Relaxed structures from a DFT study of S on Si's site next to interstitial F in Si (Fd-3m)

They can include metastable forms and reference structures, such as a clean host or a free molecule. Learned potentials proposed many of the starting structures, and made any amorphous part.

A periodic cell (FSSi215, net moment 1 μB), relaxed in HSE06:
217
Lattice="16.3327 0 0 0 0 16.3327 0 -16.3327 0" pbc="T T T"
Si 0.658 -15.663 0.703
Si 6.119 -15.661 0.687
Si 11.566 -15.653 0.673
Si 3.404 -12.936 0.68
Si 8.846 -12.934 0.675
Si 14.289 -12.934 0.667
Si 0.681 -10.216 0.68
Si 6.127 -10.214 0.673
Si 11.569 -10.211 0.664
Si 3.399 -7.501 0.687
Si 8.846 -7.491 0.667
Si 14.289 -7.491 0.679
Si 0.674 -4.773 0.687
Si 6.117 -4.788 0.702
Si 11.564 -4.766 0.68
Si 3.386 -2.061 0.709
Si 8.844 -2.042 0.68
Si 14.279 -2.048 0.687
Si 4.763 -14.294 2.044
Si 10.21 -14.291 2.035
Si 15.65 -14.288 2.044
Si 2.047 -11.572 2.039
Si 7.489 -11.569 2.035
Si 12.937 -11.565 2.025
Si 4.769 -8.855 2.041
Si 10.215 -8.843 2.025
Si 15.656 -8.849 2.038
Si 2.042 -6.131 2.045
Si 7.492 -6.129 2.043
Si 12.931 -6.124 2.038
Si 10.208 -3.4 2.039
Si 15.649 -3.405 2.045
Si 7.486 -0.684 2.044
Si 12.924 -0.678 2.041
Si 4.762 -3.416 2.058
Si 2.031 -0.685 2.058
Si 3.403 -15.655 3.406
Si 8.85 -15.652 3.397
Si 14.305 -15.655 3.389
Si 0.694 -12.934 3.405
Si 6.128 -12.929 3.397
Si 11.581 -12.926 3.382
Si 3.406 -10.216 3.402
Si 8.854 -10.199 3.382
Si 14.297 -10.209 3.397
Si 0.682 -7.491 3.405
Si 6.125 -7.475 3.389
Si 11.571 -7.483 3.397
Si 3.399 -4.773 3.415
Si 8.846 -4.753 3.405
Si 14.289 -4.765 3.405
Si 0.674 -2.048 3.415
Si 6.125 -2.044 3.406
Si 11.564 -2.041 3.402
Si 12.966 -14.278 4.727
Si 10.224 -11.555 4.736
Si 7.502 -8.813 4.727
Si 2.06 -14.29 4.778
Si 7.496 -14.284 4.755
Si 4.773 -11.57 4.763
Si 15.669 -11.565 4.757
Si 2.051 -8.849 4.763
Si 12.938 -8.842 4.756
Si 4.769 -6.127 4.77
Si 10.215 -6.111 4.757
Si 15.656 -6.124 4.763
Si 2.042 -3.406 4.772
Si 7.49 -3.387 4.778
Si 12.931 -3.396 4.763
Si 4.763 -0.684 4.763
Si 10.21 -0.674 4.763
Si 15.653 -0.678 4.77
Si 0.688 -15.653 6.128
Si 6.129 -15.651 6.111
Si 11.629 -15.654 6.065
Si 8.869 -12.911 6.093
Si 14.311 -12.926 6.113
Si 0.697 -10.211 6.125
Si 6.126 -10.151 6.065
Si 11.578 -10.202 6.116
Si 3.406 -7.488 6.13
Si 8.854 -7.468 6.113
Si 14.297 -7.483 6.123
Si 0.681 -4.766 6.13
Si 6.127 -4.759 6.128
Si 11.569 -4.75 6.125
Si 3.406 -2.041 6.131
Si 14.292 -2.041 6.13
Si 3.437 -12.935 6.153
Si 8.845 -2.01 6.153
Si 10.304 -14.267 7.389
Si 7.513 -11.475 7.389
Si 4.804 -14.319 7.519
Si 15.659 -14.291 7.483
Si 2.057 -11.577 7.491
Si 12.957 -11.555 7.469
Si 4.773 -8.849 7.484
Si 10.225 -8.822 7.469
Si 15.669 -8.843 7.479
Si 2.047 -6.125 7.486
Si 7.489 -6.121 7.483
Si 12.937 -6.111 7.479
Si 4.769 -3.398 7.492
Si 10.203 -3.391 7.491
Si 15.655 -3.4 7.486
Si 2.049 -0.678 7.492
Si 12.931 -0.674 7.484
Si 7.461 -0.644 7.519
Si 8.964 -15.62 8.73
Si 6.161 -12.816 8.73
Si 14.297 -15.652 8.843
Si 0.686 -12.934 8.848
Si 11.6 -12.911 8.825
Si 3.438 -10.239 8.849
Si 8.869 -10.179 8.825
Si 14.311 -10.199 8.84
Si 0.694 -7.491 8.848
Si 6.128 -7.483 8.843
Si 11.581 -7.468 8.84
Si 8.846 -4.761 8.848
Si 14.289 -4.753 8.848
Si 11.541 -2.01 8.849
Si 3.409 -15.667 8.875
Si 3.405 -4.766 8.85
Si 0.682 -2.043 8.85
Si 6.113 -2.038 8.875
S 8.205 -13.576 9.489
Si 2.037 -14.3 10.214
Si 12.939 -14.284 10.198
Si 4.804 -11.605 10.233
Si 15.659 -11.569 10.205
Si 10.304 -11.475 10.181
Si 2.06 -8.864 10.204
Si 7.496 -8.841 10.198
Si 12.966 -8.813 10.192
Si 4.763 -6.13 10.208
Si 10.21 -6.121 10.205
Si 15.651 -6.129 10.202
Si 2.002 -3.445 10.21
Si 7.48 -3.41 10.214
Si 12.916 -3.387 10.204
Si 4.658 -0.789 10.243
Si 15.65 -0.684 10.208
Si 10.175 -0.644 10.233
F 6.776 -14.986 10.912
Si 8.964 -12.816 11.533
Si 0.674 -15.661 11.575
Si 11.583 -15.65 11.564
Si 3.409 -12.961 11.581
Si 14.297 -12.929 11.566
Si 0.688 -10.214 11.567
Si 6.129 -10.197 11.565
Si 11.628 -10.151 11.568
Si 3.403 -7.492 11.569
Si 8.85 -7.483 11.566
Si 14.305 -7.475 11.569
Si 0.659 -4.789 11.577
Si 6.119 -4.773 11.575
Si 11.566 -4.759 11.567
Si 3.326 -2.121 11.608
Si 8.819 -2.038 11.581
Si 14.288 -2.044 11.569
Si 5.853 -15.923 11.84
Si 10.175 -14.319 12.89
Si 15.65 -14.294 12.931
Si 2.049 -11.577 12.925
Si 7.461 -11.605 12.89
Si 12.931 -11.57 12.921
Si 15.653 -8.855 12.925
Si 4.763 -8.849 12.93
Si 10.21 -8.849 12.921
Si 2.031 -6.144 12.932
Si 7.486 -6.13 12.93
Si 12.924 -6.127 12.925
Si 10.202 -3.398 12.925
Si 15.636 -3.416 12.932
Si 12.931 -0.684 12.93
Si 4.656 -14.329 13.038
Si 4.743 -3.44 12.95
Si 7.451 -0.788 13.035
Si 2.006 -0.704 12.951
Si 8.819 -15.667 14.285
Si 14.288 -15.655 14.291
Si 6.112 -12.961 14.285
Si 0.681 -12.936 14.289
Si 11.541 -12.935 14.257
Si 3.406 -10.216 14.288
Si 8.844 -10.239 14.256
Si 14.292 -10.216 14.288
Si 0.674 -7.501 14.295
Si 6.125 -7.492 14.291
Si 11.564 -7.488 14.288
Si 3.386 -4.794 14.307
Si 8.844 -4.766 14.289
Si 14.279 -4.773 14.295
Si 0.652 -2.061 14.308
Si 11.563 -2.041 14.288
Si 3.324 -15.694 14.37
Si 6.086 -2.12 14.367
Si 12.916 -14.29 15.634
Si 4.769 -11.577 15.645
Si 10.202 -11.577 15.637
Si 15.655 -11.572 15.647
Si 7.49 -8.864 15.634
Si 12.931 -8.849 15.642
Si 10.207 -6.125 15.647
Si 10.202 -0.678 15.645
Si 2.001 -14.296 15.693
Si 7.48 -14.3 15.657
Si 2.042 -8.858 15.652
Si 4.762 -6.144 15.663
Si 15.648 -6.131 15.652
Si 2.033 -3.414 15.661
Si 7.484 -3.444 15.691
Si 12.922 -3.406 15.652
Si 4.743 -0.704 15.687
Si 15.636 -0.685 15.663

A periodic cell (FSSi215, charge +1), relaxed in HSE06:
217
Lattice="16.3327 0 0 0 0 16.3327 0 -16.3327 0" pbc="T T T"
Si 6.111 -15.653 0.675
Si 0.679 -15.648 0.687
Si 11.557 -15.645 0.699
Si 3.402 -12.934 0.681
Si 8.841 -12.928 0.685
Si 14.285 -12.918 0.699
Si 0.682 -10.195 0.692
Si 6.124 -10.21 0.677
Si 11.567 -10.202 0.685
Si 3.408 -7.493 0.667
Si 8.849 -7.485 0.677
Si 14.292 -7.471 0.675
Si 0.681 -4.764 0.675
Si 6.132 -4.768 0.667
Si 11.573 -4.763 0.681
Si 3.403 -2.041 0.675
Si 8.834 -2.043 0.692
Si 14.287 -2.039 0.687
Si 4.76 -14.291 2.043
Si 15.65 -14.288 2.047
Si 2.038 -11.575 2.041
Si 7.483 -11.568 2.043
Si 4.765 -8.851 2.036
Si 10.207 -8.844 2.043
Si 15.647 -8.849 2.038
Si 2.046 -6.136 2.023
Si 7.49 -6.125 2.036
Si 12.931 -6.12 2.043
Si 4.776 -3.406 2.023
Si 10.214 -3.398 2.041
Si 15.653 -3.405 2.038
Si 2.044 -0.681 2.038
Si 7.489 -0.675 2.037
Si 12.927 -0.677 2.047
Si 10.201 -14.284 2.056
Si 12.923 -11.562 2.056
Si 3.403 -15.656 3.402
Si 8.851 -15.653 3.416
Si 14.293 -15.653 3.405
Si 0.68 -12.934 3.409
Si 6.126 -12.935 3.401
Si 11.568 -12.928 3.417
Si 3.408 -10.22 3.394
Si 8.849 -10.21 3.402
Si 14.292 -10.212 3.416
Si 0.691 -7.509 3.378
Si 6.133 -7.493 3.393
Si 11.574 -7.486 3.401
Si 3.421 -4.782 3.372
Si 8.86 -4.768 3.394
Si 14.296 -4.764 3.402
Si 6.149 -2.051 3.378
Si 0.689 -2.049 3.393
Si 11.573 -2.04 3.409
Si 15.656 -6.166 4.721
Si 2.065 -3.425 4.724
Si 4.805 -0.684 4.721
Si 2.039 -14.297 4.769
Si 7.484 -14.291 4.767
Si 12.935 -14.296 4.773
Si 4.766 -11.577 4.761
Si 10.206 -11.567 4.771
Si 15.651 -11.585 4.782
Si 2.046 -8.864 4.75
Si 7.49 -8.851 4.762
Si 12.931 -8.844 4.767
Si 4.775 -6.135 4.752
Si 10.217 -6.126 4.761
Si 7.504 -3.406 4.75
Si 12.936 -3.4 4.769
Si 10.225 -0.678 4.782
Si 15.66 -0.687 4.754
Si 0.724 -4.844 6.043
Si 3.484 -2.084 6.042
Si 0.694 -15.684 6.125
Si 6.124 -15.656 6.123
Si 3.402 -12.935 6.124
Si 8.846 -12.934 6.124
Si 0.681 -10.212 6.123
Si 6.132 -10.22 6.118
Si 11.573 -10.206 6.124
Si 3.421 -7.515 6.105
Si 8.86 -7.493 6.118
Si 14.296 -7.485 6.123
Si 6.155 -4.782 6.105
Si 11.575 -4.763 6.124
Si 14.324 -2.054 6.125
Si 8.851 -2.041 6.123
Si 11.597 -15.651 6.156
Si 14.29 -12.958 6.156
Si 15.692 -3.511 7.376
Si 2.151 -0.72 7.375
Si 4.757 -14.297 7.487
Si 10.204 -14.288 7.492
Si 15.684 -14.324 7.524
Si 2.045 -11.568 7.481
Si 7.486 -11.575 7.489
Si 12.928 -11.565 7.492
Si 4.776 -8.864 7.481
Si 10.214 -8.846 7.489
Si 15.653 -8.849 7.482
Si 2.065 -6.163 7.462
Si 7.504 -6.136 7.481
Si 12.936 -6.118 7.487
Si 4.802 -3.425 7.462
Si 10.208 -3.405 7.481
Si 7.489 -0.681 7.482
Si 12.963 -0.712 7.524
Si 0.947 -2.307 8.579
Si 3.401 -15.684 8.833
Si 8.84 -15.648 8.847
Si 6.117 -12.934 8.847
Si 11.506 -12.867 8.843
Si 3.403 -10.212 8.845
Si 8.834 -10.195 8.844
Si 14.287 -10.2 8.847
Si 0.689 -7.493 8.838
Si 6.148 -7.509 8.836
Si 11.573 -7.478 8.847
Si 3.483 -4.843 8.803
Si 8.851 -4.764 8.845
Si 14.324 -4.762 8.833
Si 6.133 -2.049 8.838
Si 14.181 -15.541 8.897
Si 0.674 -12.909 8.852
Si 11.549 -2.034 8.852
F 0.015 -1.373 9.507
Si 2.003 -14.324 10.175
Si 7.479 -14.288 10.209
Si 12.828 -14.189 10.237
Si 4.744 -11.585 10.208
Si 15.641 -11.554 10.218
Si 10.172 -11.532 10.223
Si 2.044 -8.849 10.206
Si 7.489 -8.849 10.212
Si 12.927 -8.84 10.209
Si 4.805 -6.165 10.203
Si 10.225 -6.105 10.208
Si 15.66 -6.133 10.199
Si 2.15 -3.51 10.167
Si 7.489 -3.405 10.206
Si 12.963 -3.363 10.175
Si 4.773 -0.687 10.199
Si 10.194 -0.669 10.217
S 14.924 -16.285 10.935
Si 0.693 -4.761 11.535
Si 3.401 -2.054 11.535
Si 6.121 -15.653 11.566
Si 11.53 -15.631 11.589
Si 3.37 -12.958 11.569
Si 8.827 -12.918 11.574
Si 14.27 -12.891 11.589
Si 0.679 -10.2 11.572
Si 6.111 -10.212 11.567
Si 11.557 -10.188 11.574
Si 3.403 -7.485 11.563
Si 8.851 -7.471 11.567
Si 14.292 -7.481 11.567
Si 6.124 -4.763 11.563
Si 11.597 -4.731 11.569
Si 8.84 -2.039 11.572
Si 0.63 -15.541 11.678
Si 14.181 -1.99 11.678
Si 4.753 -14.296 12.924
Si 10.179 -14.272 12.947
Si 2.034 -11.565 12.931
Si 7.47 -11.562 12.936
Si 12.912 -11.54 12.947
Si 4.76 -8.844 12.928
Si 10.201 -8.83 12.936
Si 15.65 -8.84 12.932
Si 2.039 -6.118 12.923
Si 7.483 -6.12 12.928
Si 12.935 -6.114 12.924
Si 4.757 -3.4 12.923
Si 10.204 -3.395 12.931
Si 15.684 -3.363 12.896
Si 2.003 -0.712 12.896
Si 7.479 -0.677 12.932
Si 15.622 -14.189 13.031
Si 12.828 -0.65 13.031
Si 3.37 -15.65 14.262
Si 8.827 -15.645 14.302
Si 14.27 -15.631 14.329
Si 6.109 -12.928 14.291
Si 11.559 -12.919 14.3
Si 3.402 -10.206 14.285
Si 8.841 -10.202 14.292
Si 14.285 -10.188 14.302
Si 0.679 -7.478 14.286
Si 6.126 -7.486 14.284
Si 11.568 -7.47 14.291
Si 3.402 -4.762 14.284
Si 8.846 -4.763 14.286
Si 14.29 -4.731 14.262
Si 0.674 -2.034 14.31
Si 6.117 -2.04 14.286
Si 0.684 -12.867 14.353
Si 11.506 -2.044 14.353
Si 2.038 -8.846 15.645
Si 4.766 -6.126 15.642
Si 15.65 -6.105 15.634
Si 7.486 -3.398 15.645
Si 4.744 -0.678 15.634
Si 2.034 -14.288 15.655
Si 7.47 -14.284 15.658
Si 12.912 -14.272 15.68
Si 4.755 -11.567 15.653
Si 10.2 -11.56 15.659
Si 15.636 -11.532 15.687
Si 7.483 -8.844 15.652
Si 12.923 -8.83 15.658
Si 10.206 -6.116 15.653
Si 2.045 -3.405 15.651
Si 12.927 -3.395 15.655
Si 10.172 -0.663 15.687
Si 15.641 -0.669 15.665

A periodic cell (FSSi215, charge +1), relaxed in HSE06:
217
Lattice="16.3327 0 0 0 0 16.3327 0 -16.3327 0" pbc="T T T"
Si 0.657 -15.662 0.704
Si 6.117 -15.66 0.688
Si 11.565 -15.651 0.673
Si 3.403 -12.935 0.68
Si 8.846 -12.931 0.676
Si 14.287 -12.931 0.666
Si 0.68 -10.213 0.681
Si 6.126 -10.212 0.673
Si 11.571 -10.207 0.665
Si 3.398 -7.499 0.688
Si 8.846 -7.49 0.666
Si 14.289 -7.488 0.68
Si 0.673 -4.772 0.688
Si 6.115 -4.787 0.704
Si 11.564 -4.765 0.681
Si 3.384 -2.06 0.71
Si 8.842 -2.042 0.68
Si 14.279 -2.047 0.688
Si 4.761 -14.292 2.044
Si 10.211 -14.289 2.035
Si 15.65 -14.286 2.044
Si 2.046 -11.57 2.039
Si 7.489 -11.566 2.035
Si 12.937 -11.562 2.025
Si 4.768 -8.853 2.041
Si 10.215 -8.84 2.025
Si 15.655 -8.846 2.039
Si 2.041 -6.129 2.046
Si 7.491 -6.128 2.044
Si 12.931 -6.122 2.039
Si 10.207 -3.399 2.039
Si 15.648 -3.404 2.046
Si 7.485 -0.683 2.044
Si 12.924 -0.677 2.041
Si 4.76 -3.415 2.059
Si 2.03 -0.684 2.059
Si 3.402 -15.652 3.407
Si 8.851 -15.651 3.395
Si 14.304 -15.654 3.39
Si 0.695 -12.931 3.407
Si 6.127 -12.926 3.395
Si 11.581 -12.923 3.383
Si 3.404 -10.212 3.401
Si 8.854 -10.196 3.383
Si 14.297 -10.206 3.397
Si 0.681 -7.488 3.405
Si 6.123 -7.473 3.39
Si 11.571 -7.48 3.397
Si 3.398 -4.771 3.415
Si 14.289 -4.763 3.405
Si 8.846 -4.75 3.407
Si 0.673 -2.047 3.415
Si 6.125 -2.042 3.407
Si 11.565 -2.041 3.401
Si 7.497 -14.28 4.749
Si 12.966 -14.274 4.727
Si 10.227 -11.55 4.735
Si 7.503 -8.811 4.727
Si 2.061 -14.289 4.78
Si 4.771 -11.566 4.76
Si 15.668 -11.562 4.757
Si 2.05 -8.845 4.762
Si 12.939 -8.839 4.755
Si 4.768 -6.125 4.77
Si 10.215 -6.109 4.757
Si 15.655 -6.122 4.763
Si 2.04 -3.405 4.772
Si 7.488 -3.383 4.78
Si 12.932 -3.394 4.762
Si 4.761 -0.684 4.763
Si 10.211 -0.673 4.76
Si 15.653 -0.677 4.77
Si 0.688 -15.651 6.129
Si 11.632 -15.655 6.062
Si 6.132 -15.645 6.104
Si 8.868 -12.909 6.086
Si 14.311 -12.923 6.113
Si 0.696 -10.207 6.123
Si 11.58 -10.198 6.114
Si 6.122 -10.145 6.062
Si 3.404 -7.484 6.129
Si 8.854 -7.466 6.113
Si 14.297 -7.48 6.123
Si 0.68 -4.765 6.13
Si 6.126 -4.756 6.129
Si 11.571 -4.748 6.123
Si 3.404 -2.041 6.13
Si 14.293 -2.041 6.129
Si 3.436 -12.929 6.153
Si 8.848 -2.009 6.153
Si 10.31 -14.261 7.384
Si 7.516 -11.467 7.384
Si 4.803 -14.323 7.519
Si 15.659 -14.289 7.483
Si 2.052 -11.574 7.491
Si 12.959 -11.55 7.467
Si 4.771 -8.843 7.483
Si 10.227 -8.818 7.467
Si 15.668 -8.84 7.479
Si 2.046 -6.122 7.486
Si 7.489 -6.118 7.483
Si 12.937 -6.109 7.479
Si 4.766 -3.396 7.492
Si 10.203 -3.392 7.491
Si 15.655 -3.399 7.486
Si 2.048 -0.678 7.492
Si 12.934 -0.673 7.483
Si 7.454 -0.641 7.519
Si 8.958 -15.601 8.736
Si 6.176 -12.82 8.736
Si 14.299 -15.651 8.843
Si 0.685 -12.931 8.848
Si 11.608 -12.909 8.826
Si 3.436 -10.236 8.845
Si 8.868 -10.169 8.826
Si 14.311 -10.196 8.84
Si 0.695 -7.49 8.848
Si 6.127 -7.479 8.843
Si 11.581 -7.466 8.84
Si 8.846 -4.76 8.848
Si 14.287 -4.75 8.848
Si 11.541 -2.009 8.846
Si 3.405 -15.665 8.879
Si 3.403 -4.763 8.851
Si 0.681 -2.042 8.851
Si 6.112 -2.04 8.879
S 8.214 -13.563 9.48
Si 2.033 -14.298 10.215
Si 12.945 -14.28 10.197
Si 4.803 -11.602 10.239
Si 15.659 -11.566 10.205
Si 10.31 -11.467 10.178
Si 2.061 -8.864 10.206
Si 7.497 -8.832 10.197
Si 12.966 -8.811 10.191
Si 4.761 -6.128 10.209
Si 10.211 -6.118 10.205
Si 15.65 -6.128 10.203
Si 2.001 -3.444 10.211
Si 7.479 -3.412 10.215
Si 12.913 -3.383 10.206
Si 4.655 -0.79 10.248
Si 15.65 -0.683 10.209
Si 10.175 -0.641 10.24
F 6.792 -14.99 10.904
Si 8.958 -12.82 11.518
Si 0.673 -15.66 11.577
Si 11.589 -15.645 11.562
Si 3.405 -12.963 11.582
Si 14.299 -12.926 11.567
Si 0.688 -10.212 11.568
Si 6.132 -10.188 11.562
Si 11.632 -10.145 11.572
Si 3.402 -7.49 11.569
Si 8.851 -7.479 11.567
Si 14.304 -7.473 11.57
Si 0.657 -4.787 11.579
Si 6.117 -4.772 11.577
Si 11.565 -4.756 11.568
Si 3.322 -2.122 11.612
Si 8.814 -2.04 11.582
Si 14.287 -2.042 11.569
Si 5.859 -15.919 11.835
Si 10.175 -14.323 12.891
Si 15.65 -14.292 12.932
Si 2.048 -11.575 12.928
Si 7.454 -11.602 12.891
Si 12.934 -11.567 12.923
Si 15.653 -8.853 12.926
Si 4.761 -8.847 12.933
Si 10.211 -8.843 12.923
Si 2.03 -6.142 12.934
Si 7.485 -6.128 12.932
Si 12.924 -6.125 12.926
Si 10.202 -3.396 12.928
Si 15.635 -3.415 12.934
Si 12.931 -0.684 12.933
Si 4.655 -14.331 13.038
Si 4.741 -3.441 12.953
Si 7.446 -0.79 13.039
Si 2.003 -0.704 12.953
Si 8.814 -15.665 14.289
Si 14.287 -15.652 14.292
Si 6.112 -12.963 14.289
Si 0.681 -12.935 14.291
Si 11.541 -12.929 14.258
Si 3.404 -10.214 14.29
Si 8.848 -10.236 14.258
Si 14.293 -10.212 14.29
Si 0.673 -7.499 14.296
Si 6.125 -7.49 14.292
Si 11.565 -7.485 14.29
Si 3.384 -4.794 14.31
Si 8.842 -4.763 14.291
Si 14.279 -4.771 14.296
Si 0.651 -2.06 14.31
Si 11.564 -2.041 14.29
Si 3.322 -15.695 14.371
Si 6.082 -2.123 14.372
Si 12.913 -14.289 15.633
Si 4.766 -11.575 15.646
Si 10.203 -11.574 15.641
Si 15.655 -11.57 15.648
Si 7.488 -8.864 15.633
Si 12.932 -8.845 15.644
Si 10.207 -6.122 15.648
Si 10.202 -0.678 15.646
Si 2.001 -14.295 15.693
Si 7.479 -14.299 15.661
Si 2.04 -8.855 15.654
Si 4.76 -6.142 15.664
Si 15.648 -6.129 15.653
Si 2.031 -3.413 15.663
Si 7.482 -3.444 15.694
Si 12.922 -3.405 15.654
Si 4.741 -0.704 15.691
Si 15.635 -0.684 15.664
